First-principles data

Within DFT-r2SCAN, ZrTiCoSi2 in I-4m2 is found to have a density of states within about 0.2 eV of the Fermi level of 0.568 states/eV per atom, a spin polarisation near the Fermi level of 52.34 % and a largest spin moment on one atom of 1.240 μB.